Calculated properties

| Formula | Symmetry | Theory | Remark | E_mix (ref. NiSe6Br2 and NiSe6I2, both P-1) [meV atom⁻¹] |
|---|---|---|---|---|
| NiSe6IBr | P1 | MS1 | doubtful: it includes the strain energy of another functional's geometry | 0.710 |